First-principles data

Q: What does r²SCAN+rVV10 give for an inhibitor layer of (dimethylamino)trimethylsilane (bound by SiMe3(NMe2) → SiC3H9* + C2H6N*) on Mo(110) surface covered by half a monolayer of oxygen on triply coordinated sites in a (2×1) pattern (1.82 nm² cell, 0.6 molecules per nm²) (remark: sensitive to the site)?
A: The fraction of the surface covered by the molecules' van der Waals spheres is 0.30, the diameter of the widest opening is 8.6 Å and the mean height of the molecules' top atoms above the surface is 3.8 Å.

Q: What does r²SCAN+rVV10 give for an inhibitor layer of 2,2,6,6-tetramethyl-3,5-heptanedione (enol) (bound by Hthd → C11H19O2* + ½ H2) on bare Cu(111) surface (1.48 nm² cell, 0.7 molecules per nm²)?
A: The fraction of the surface covered by the molecules' van der Waals spheres is 0.37, the diameter of the widest opening is 7.9 Å and the mean height of the molecules' top atoms above the surface is 5.7 Å.

Q: What does r²SCAN+rVV10 give for an inhibitor layer of pivalic acid (bound by tBuCOOH + OH* → C5H9O2* + H2O) on OH-terminated amorphous SiO₂ (4.1 OH nm⁻²) (1.45 nm² cell, 0.7 molecules per nm²) (remark: one patch of a glass that a learned potential made; the slab has a lower form)?
A: The fraction of the surface covered by the molecules' van der Waals spheres is 0.21, the diameter of the widest opening is 10.6 Å and the mean height of the molecules' top atoms above the surface is 3.3 Å.

Q: What does r²SCAN+rVV10 give for an inhibitor layer of butylamine (bound by BuNH2 → C4H10N* + ½ H2) on bare Ru(0001) surface (1.57 nm² cell, 0.6 molecules per nm²)?
A: The fraction of the surface covered by the molecules' van der Waals spheres is 0.21, the diameter of the widest opening is 8.9 Å and the mean height of the molecules' top atoms above the surface is 4.5 Å.